* excess boron atom in a-Ti60Ni40, in one cell, at the most stable site, with nearby atoms Ni 2.17, Ti 2.33, Ti 2.34, Ti 2.38, Ti 2.43, Ti 2.43, Ti 2.43, Ti 2.47, Ti 2.97 Å away: DFT (r2SCAN) (remark: a most stable site has a host atom moved to another place, and a lower one may have been missed; a learned potential made the glass) ν_min of the three B modes (host fixed) 354 cm^-1, rigid-host ν_vib(B) for the middle of the three modes 479 cm^-1, ν_max of the three B modes (host fixed) 507 cm^-1
* subsurface interstitial B under the Si-terminated hexagonal MoSi2(10-11) surface, 1.4 B atoms/nm², most stable site up to 2.15 Å deep: rev-vdW-DF2 B local vibrational mode (LVM) frequency, lowest of three, host frozen 449 cm^-1, middle of three vibrational eigenfrequencies with only the B atom free to move 531 cm^-1, B local vibrational mode (LVM) frequency, highest of three, host frozen 656 cm^-1
* transition state for B penetration into the Rh(100) surface, θ_B = 1.7 atoms/nm², between the lowest surface minimum and the lowest subsurface minimum at depth ≤ 2.15 Å: rev-vdW-DF2 lower of the two B vibrational frequencies perpendicular to the path (host atoms fixed) 203 cm^-1, frequency ν of the stiffer of the two B vibrations perpendicular to the diffusion path, host held fixed 766 cm^-1